DFT results

r²SCAN gives Ca3GaN3 (#123) a DOS near EF (about ±0.2 eV) of 0.196 states/eV per atom.
PBEsol gives Mg4RhCu (#97) ([110]–[001] shear strain: +4.5%) a DOS near EF (about ±0.2 eV) of 0.254 states/eV per atom, an E_strained − E_unstrained of 4.278 meV atom⁻¹ and a shear stress τ of 1.694 GPa.
r²SCAN predicts that LaPt2Ag3 (#191) has a DOS near EF (about ±0.2 eV) of 0.257 states/eV per atom, an orientationally averaged unscreened plasma frequency of 4.550 eV, an intraband plasma energy for polarisation parallel to the basal plane of 3.233 eV, an unscreened plasma frequency along c of 6.418 eV, an orientation-averaged ρλ product of 20.26 10⁻¹⁶ Ω m² and a basal-plane ρλ of 35.07 10⁻¹⁶ Ω m².
WC gives LaSbAs (P-6m2) a DOS near EF (about ±0.2 eV) of 0.659 states/eV per atom.
TASK predicts that Rh2Cu3 (I4/mmm) (at 4 GPa) has a DOS near EF (about ±0.2 eV) of 0.828 states/eV per atom, a spin polarization around the Fermi energy of -49.94 % and a maximum site-projected spin moment of 0.752 Bohr magnetons.
HSE06 gives MoIr (#38) a DOS near EF (about ±0.2 eV) of 0.535 states/eV per atom.
vdW-DF2 gives Ba2Sn (#139) a DOS near EF (about ±0.2 eV) of 1.228 states/eV per atom and a Fermi velocity averaged over the Fermi surface of 3.564 10⁵ m/s.
TPSS gives W3Nb (Ama2) (remark: doubtful) a DOS near EF (about ±0.2 eV) of 0.679 states/eV per atom.
optPBE-vdW gives ScZr2Mg (I-4m2) a DOS near EF (about ±0.2 eV) of 1.225 states/eV per atom, a Fermi velocity averaged over the Fermi surface of 2.385 10⁵ m/s, an orientationally averaged unscreened plasma frequency of 3.095 eV, an intraband plasma energy for polarisation parallel to the basal plane of 3.227 eV, an unscreened plasma frequency along c of 2.812 eV and an orientation-averaged ρλ product of 14.31 10⁻¹⁶ Ω m².
LDA predicts that TaNi (#129) (+1.5% isotropic strain within the (001) plane) has a DOS near EF (about ±0.2 eV) of 0.575 states/eV per atom, a Fermi velocity averaged over the Fermi surface of 4.277 10⁵ m/s, an E_strained − E_unstrained of 6.265 meV atom⁻¹ and a mean biaxial stress (tension positive) of 4.816 GPa.
rSCAN gives YAu3P (#99) a DOS near EF (about ±0.2 eV) of 0.311 states/eV per atom.
rev-vdW-DF2 predicts that rutile VO2 (#136) has a DOS near EF (about ±0.2 eV) of 0.522 states/eV per atom, a spin polarization around the Fermi energy of 89.64 % and a maximum site-projected spin moment of 1.030 Bohr magnetons.
MS0 gives Y3CuSi2Al3 (P-62m) a DOS near EF (about ±0.2 eV) of 0.446 states/eV per atom.
LDA gives Ti6BAs2 (#189) a DOS near EF (about ±0.2 eV) of 0.405 states/eV per atom.
rVV10 gives ZrMoSe3Te (#156) (at 1 gigapascals) a DOS near EF (about ±0.2 eV) of 0.470 states/eV per atom.
optB88-vdW gives beta-W-type Nb3In (at 12 gigapascals) a DOS near EF (about ±0.2 eV) of 1.458 states/eV per atom.